DFT results

According to PBEsol, Pt2Pd3Mg (space group No. 164) has a DOS near EF (about ±0.2 eV) of 0.859 states/eV per atom, an elastic stiffness coefficient c11 of 299.9 GPa, an elastic stiffness coefficient c12 of 164.6 GPa, an elastic stiffness coefficient c13 of 102.3 GPa, an elastic stiffness coefficient c33 of 373.6 GPa and an elastic stiffness coefficient c44 of 32.02 GPa.

According to HSE06, CuRuZr4 (space group No. 65) ((100) biaxial strain, ε = -1%) has a DOS near EF (about ±0.2 eV) of 0.497 states/eV per atom, an E(ε) − E(0) of 2.618 meV per atom and a ⟨σ∥⟩ (tension positive) of -2.164 GPa.

According to HSE06+D3(BJ), Ta2PdS4Se2 (space group No. 12) has a DOS near EF (about ±0.2 eV) of 0.118 states/eV per atom.

According to PBEsol, Ru5CoTa2 (space group No. 139) (under 6 GPa pressure) has a DOS near EF (about ±0.2 eV) of 1.059 states/eV per atom.

According to r²SCAN, GaInTe (space group No. 156) (+2% [0001] uniaxial strain) has a DOS near EF (about ±0.2 eV) of 0.312 states/eV per atom, a ⟨vF⟩ of 8.521 10⁵ m/s, an E(ε) − E(0) of 1.210 meV per atom and a uniaxial normal stress (compression negative) of 0.606 GPa.

According to optB86b-vdW, MoZnN2 (space group No. 186) has a DOS near EF (about ±0.2 eV) of 0.032 states/eV per atom.

At the HSE06 level, Nb4SnC2P (space group P-6m2) (on the lattice of Nb4GaC2P) shows a DOS near EF (about ±0.2 eV) of 0.323 states/eV per atom.

At the WC level, PdRh2Zr (space group No. 123) shows a DOS near EF (about ±0.2 eV) of 0.938 states/eV per atom and a ⟨vF⟩ of 3.740 10⁵ m/s.

At the rMS-RPBEl level, TaCuN2 (space group No. 123) shows a DOS near EF (about ±0.2 eV) of 0.404 states/eV per atom and a ⟨vF⟩ of 5.842 10⁵ m/s.

According to LDA, SnZn2 (space group No. 225) has a DOS near EF (about ±0.2 eV) of 0.262 states/eV per atom, a ⟨vF⟩ of 11.52 10⁵ m/s, an elastic stiffness coefficient c11 of 60.90 GPa, an elastic stiffness coefficient c12 of 64.49 GPa and an elastic stiffness coefficient c44 of 1.34 GPa.

According to r²SCAN+SOC, Pb4GeSn3 (space group No. 215) has a DOS near EF (about ±0.2 eV) of 0.131 states/eV per atom.

At the r²SCAN level, FeTa5 (space group No. 123) ((100) biaxial strain, ε = +1.2%) shows a DOS near EF (about ±0.2 eV) of 0.862 states/eV per atom, a spin polarization near EF of 5.83 %, a maximum spin magnetic moment on a single atom of 1.739 μB, an E(ε) − E(0) of 4.110 meV per atom and a ⟨σ∥⟩ (tension positive) of 3.118 GPa.

According to r²SCAN, Au3Pd2In (space group P-6m2) has a DOS near EF (about ±0.2 eV) of 0.361 states/eV per atom.

According to LDA, Hf2ScMgN (space group No. 123) has a DOS near EF (about ±0.2 eV) of 0.446 states/eV per atom.

At the r²SCAN level, Mn3Nb2Si (space group No. 166) shows a DOS near EF (about ±0.2 eV) of 0.799 states/eV per atom, a spin polarization near EF of -2.18 % and a maximum spin magnetic moment on a single atom of 1.946 μB.

According to r²SCAN, TaTiSi2 (space group No. 10) has a DOS near EF (about ±0.2 eV) of 0.680 states/eV per atom and a ⟨vF⟩ of 4.731 10⁵ m/s.